First-principles data

RhAl, (110) film, about 8 Å thick, with Fe for the outermost Al | PW91 | average DOS within approximately ±0.2 eV of the Fermi level 0.661 states/eV per atom | spin polarization P close to the Fermi level -23.05 % | max. atomic spin moment m_s 3.218 Bohr magnetons